DFT results

## 4H-silicon carbide, beryllium substitutional on carbon, 4H phase, Be displaced from the quasi-cubic C site into an interstitial-vacancy-like geometry, +4 charge state, 1×10²⁰ defects per cm³, without phonon-electron scattering, isotropic average
PBEsol (partly with r2SCAN force constants) + T-matrix and Boltzmann transport results
remark: the same calculation in r2SCAN missed its lab check on dopants that give free carriers; the defect's scattering is probably a little low; from a small supercell, whose images affect the defect strongly
lattice thermal conductivity κ<sub>L</sub> at 300 K for a boundary mean free path of 20 nm: 22.3 W/(m·K)
lattice thermal conductivity κ<sub>L</sub> at 300 K for a boundary mean free path of 100 nm: 44.3 W/(m·K)
lattice thermal conductivity κ<sub>L</sub> at 300 K for a boundary mean free path of 1000 nm: 79.6 W/(m·K)

## carbon [Fd-3m], tungsten in an interstitial position, with 1 × 10²⁰ cm⁻³ of charge-neutral defects
r2SCAN + T-matrix and Boltzmann transport results
remark: this method missed its lab check
lattice thermal conductivity κ<sub>L</sub> at 300 K for a boundary mean free path of 20 nm: 56.5 W/(m·K)
lattice thermal conductivity κ<sub>L</sub> at 300 K for a boundary mean free path of 100 nm: 135 W/(m·K)
lattice thermal conductivity κ<sub>L</sub> at 300 K for a boundary mean free path of 1000 nm: 223 W/(m·K)

## wurtzite aluminum nitride [P6<sub>3</sub>mc], silicon in an interstitial position, 1E20 defects/cc, defect charge +4, free-carrier scattering off
HSE06 (partly with r2SCAN force constants) + T-matrix and Boltzmann transport results
remark: the same calculation in r2SCAN missed its lab check on dopants that give free carriers; the defect's scattering is probably a little low; rough, as an atom is too loosely held to be harmonic
in-plane (⊥ c) lattice thermal conductivity at 300 K: 105 W/(m·K)
κ<sub>ph</sub>(300 K) along c: 103 W/(m·K)

## zinc blende boron nitride, zinc in an interstitial position, 1E20 defects/cc, defect charge +2, free-carrier scattering off
r2SCAN + T-matrix and Boltzmann transport results
remark: this method missed its lab check on dopants that give free carriers; the defect's scattering is probably a little low
lattice thermal conductivity κ<sub>L</sub> at 300 K for a boundary mean free path of 20 nm: 48.2 W/(m·K)
lattice thermal conductivity κ<sub>L</sub> at 300 K for a boundary mean free path of 100 nm: 100 W/(m·K)
lattice thermal conductivity κ<sub>L</sub> at 300 K for a boundary mean free path of 1000 nm: 155 W/(m·K)

## alpha-aluminium oxide [R-3c], phosphorus in an interstitial position, 1E20 defects/cc, defect charge +3, free-carrier scattering off
PBEsol (partly with r2SCAN force constants) + T-matrix and Boltzmann transport results
remark: the same calculation in r2SCAN missed its lab check on dopants that give free carriers; the defect's scattering is probably a little low
in-plane (⊥ c) lattice thermal conductivity at 300 K: 25.5 W/(m·K)
κ<sub>ph</sub>(300 K) along c: 26.0 W/(m·K)

## alpha-gallia [R-3c], zinc substitutional on gallium, 1E20 defects/cc, defect charge -1, free-carrier scattering off
r2SCAN + T-matrix and Boltzmann transport results
remark: this method missed its lab check on dopants that give free carriers; the defect's scattering is probably a little low
in-plane (⊥ c) lattice thermal conductivity at 300 K: 15.6 W/(m·K)
κ<sub>ph</sub>(300 K) along c: 16.5 W/(m·K)

## zinc-blende GaP [F-43m], Hf on Ga's site, charge +1, no free-carrier scattering, 1e20 defects/cm³
HSE06 (partly with r2SCAN force constants) + T-matrix and Boltzmann transport results
remark: the same calculation in r2SCAN missed its lab check on dopants that give free carriers; the defect's scattering is probably a little low; from a small supercell, whose images affect the defect strongly
lattice thermal conductivity κ<sub>L</sub> at 300 K for a boundary mean free path of 20 nm: 5.90 W/(m·K)
lattice thermal conductivity κ<sub>L</sub> at 300 K for a boundary mean free path of 100 nm: 11.3 W/(m·K)
lattice thermal conductivity κ<sub>L</sub> at 300 K for a boundary mean free path of 1000 nm: 18.7 W/(m·K)

## bixbyite indium sesquioxide, molybdenum substitutional on indium, In site with C2 symmetry, charge state +3, free-carrier scattering neglected, defect concentration 1 × 10²⁰ cm⁻³
r2SCAN + T-matrix and Boltzmann transport results
remark: this method missed its lab check on dopants that give free carriers
phonon thermal conductivity at 300 K with the defect's mass mismatch but unchanged force constants: 13.4 W/(m·K)

## wurtzite GaN [P63mc], Ta on Ga's site, charge +2, no free-carrier scattering, 1e20 defects/cm³, averaged over directions
PBEsol (partly with r2SCAN force constants) + T-matrix and Boltzmann transport results
remark: the same calculation in r2SCAN missed its lab check on dopants that give free carriers; the defect's scattering is probably a little low; from a small supercell, whose images affect the defect strongly
lattice thermal conductivity κ<sub>L</sub> at 300 K for a boundary mean free path of 20 nm: 15.2 W/(m·K)
lattice thermal conductivity κ<sub>L</sub> at 300 K for a boundary mean free path of 100 nm: 31.0 W/(m·K)
lattice thermal conductivity κ<sub>L</sub> at 300 K for a boundary mean free path of 1000 nm: 53.8 W/(m·K)

## zinc blende GeSi [F-43m], nitrogen in an interstitial position, ordered structure, -1 charge state, defect concentration 1×10²⁰ cm⁻³, electron-phonon scattering neglected
PBEsol (partly with r2SCAN force constants) + T-matrix and Boltzmann transport results
remark: the same calculation in r2SCAN missed its lab check on dopants that give free carriers; from a small supercell, whose images affect the defect strongly; the real, disordered material conducts heat much less well
κ<sub>lat</sub> at 300 K with defect-induced IFC changes alone (defect mass set to zero): 40.1 W/(m·K)

## diamond cubic Si [Fd-3m], Sc on Si's site, charge -1, no free-carrier scattering
r2SCAN + T-matrix and Boltzmann transport results
remark: this method missed its lab check on dopants that give free carriers; its structure depends on the supercell's size
phonon thermal conductivity at 300 K and a defect density of 1 × 10¹⁷ cm⁻³: 164 W/(m·K)
phononic thermal conductivity at 300 K with 1 × 10¹⁸ defects per cubic centimeter: 157 W/(m·K)
κ<sub>L</sub> at 300 K with 1 × 10¹⁹ defects/cm³: 125 W/(m·K)
κ<sub>L</sub> at 300 K with 1 × 10²⁰ defects/cm³: 65.1 W/(m·K)

## germanium-I, yttrium substitutional, 1E20 defects/cm3 of charge -1, Y relaxes away from the ideal site, phonon scattering by carriers not included
r2SCAN + T-matrix and Boltzmann transport results
remark: this method missed its lab check on dopants that give free carriers; rough, as an atom is too loosely held to be harmonic
phonon thermal conductivity at 300 K with the defect's mass mismatch but unchanged force constants: 59.2 W/(m·K)
lattice thermal conductivity κ<sub>L</sub> at 300 K including only the force-constant perturbation of the defect: 21.0 W/(m·K)